## titanium [P6_3/mmc], vacancy-trapped argon, Ar next to 12 Ti
DFT-r2SCAN results
net Bader charge of argon: -0.38 e
volume of the Ar atom's Bader basin: 18.3 Å^3

## amorphous GaZnO_x (Ga/Zn = 2/1), O atom (bonded to 3 Ga; 2.84 Å from the defect) at an O vacancy holding one H (charge -1; as H on metal; the missing O was bonded to 2 Ga and 1 Zn; nearest metals Zn at 1.8 Å, Ga at 1.8 Å, Ga at 2.4 Å, Ga at 3.0 Å and Ga at 3.2 Å)
DFT-r2SCAN results
remark: not checked against measurements; a learned potential made the glass; it may ionize in a larger cell; metals trap two of the electrons; without the cell's charged background, about 0.2 eV higher per unit of positive charge; with the core hole its sign may differ
ΔE_B(O 1s, initial state) with respect to the pristine-film O average: -0.03 eV
defect-induced initial-state shift in the O 1s binding energy of the same atom: -0.46 eV

## pristine CoSi2(111) terminated by a complete Si–Co–Si triple layer, surface Co atom (bonded to 7 Si, and to Cl of the adsorbate; 0.5 Å below the adsorbate-free surface's top heavy atom; one of 2 alike) beside intact adsorbed SnCl4, coverage 0.91 per nm²
RPBE ΔSCF on r2SCAN+rVV10 geometries results
remark: its lab check passed, but had no case like this; partly dissociated, with a bond stretched by over 18%; its calibration, in a metal, may not carry over; at best metastable, as a reacted form is lower
Co 2p3/2 BE (vs. E_F, one-point calibration to experiment): 778.30 eV

## monoclinic zirconia [P2_1/c], Vac(Zr)-Nb(Zr) complex, charge -3, atom: Nb with 7 O at 1.81 to 2.40 Å, part of the defect
DFT-r2SCAN results
Nb Bader charge q (ground state): 2.77 e

## aqueous acid attack by H3O⁺ on cluster-modeled InAs (In(OH)2(H2O)-AsH2) with hydrolytic In-As bond rupture, 4 further explicit waters, etchant at 1 mol/L, hydrolysis
ωB97M-V/SMD//B3LYP-D4 results
remark: this method missed its lab check; the metal has fewer neighbors than in many solids, so may react far more easily than its film; the metal may hold too few waters; ωB97M-V's barriers on metals are below measured ones
Gibbs free energy barrier at 25 °C (largest rise from the reactants or any preceding minimum): 95.8 kJ mol⁻¹
log10 of the per-bond transition state theory rate in s⁻¹ at 25 °C in 1 M etchant: -4.0

## protolysis reaction Ti(CH3)Cl3(g) + (CH3)2NNH2(g) → Ti(CH3N(CH3)NH)(CH3)Cl2(g) + HCl(g)
CCSD(T)//ωB97X-D3(BJ) results
remark: the same calculation in ωB97M-V missed its lab check on transition metals' reaction enthalpies
ΔH_rxn at 298 K: 4.7 kJ mol⁻¹

## germanium [Fd-3m], ordered Mg-for-Ge substitution (1 per 16 Ge sites), neutral Ge15Mg cell of symmetry F-43m, in tension along [111], other stresses relaxed
HSE06 on r2SCAN geometries results
remark: not checked against measurements; a rough estimate, from a coarse k-mesh; earlier instabilities weren't tested
ideal tensile strength (ITS) estimate at the critical strain from r2SCAN: 11.8 GPa

## β-Si3N4(10-10) with 4.5 NH2 and 4.5 NH per nm², after replacing 3.0 NH2 per nm² by F, reaction NH2(surface) + HF(g) → F(surface) + NH3(g), 1.32 nm² cell
HSE06//r2SCAN+rVV10 results
remark: not checked against measurements
mean ΔE_rxn from zero up to this coverage: -1.09 eV
interval-averaged reaction energy (coverage from 1.5/nm² to the current coverage): -1.03 eV

## reconstructed clean C54-TiSi2(001) after adsorption of 11.5 Br per nm², 1.57 nm² cell
r2SCAN+rVV10 results
remark: a rebuilt layer, which a real surface needn't reach
average Bader charge before modification on lifted surface Si bonded to 3 added Br: -0.29 e
Bader charge after modification (mean), lifted surface Si bonded to 3 added Br: 1.90 e

## CH2 adsorbed on the Ir(111) surface precovered with 7.8 × 10^14 Cl atoms/cm², 1.03 nm² cell
rev-vdW-DF2 results
remark: the layer rearranges into a higher form than its reference, and a lower one may exist; the search may have missed a lower arrangement of the layer
q_Bader(ads): -0.14 e
change in work function due to adsorption: -0.18 eV
highest harmonic wavenumber of the adsorbate: 3033 cm⁻¹

## interstitial C defect in the near-interface region of an Al2O3/4H-SiC(0001) stack, 3.1 Å into the amorphous Al2O3 from interface 1, the Si face, (0001), of 4H-SiC against Al2O3, bonded to 1 Al + 2 O at charge +2, bonded to 4 Al at charge -4, Fermi level at the VBM of 4H-SiC, against graphite
DFT-r2SCAN results
remark: one site in one model; includes a wider rearrangement of the stack; its depth differs with its charge; not checked against measurements
defect formation energy in charge state -2: 7.04 eV

## water-solvated [Ce(HPO4)(H2PO4)(H2O)4] complex, distorted pentagonal bipyramidal, doublet, ligand bound by 3 phosphoryl O, protonated at phosphoryl O ×3; ligand, in any protonation state: phosphate
B3LYP-D4/C-PCM with no outer waters results
shortest Ce–O(phosphoryl) bond length: 2.379 Å
longest bond length from Ce to the ligand's phosphoryl O: 2.578 Å
shortest Ce–O_w bond distance: 2.553 Å
d_max(Ce–OH2): 2.590 Å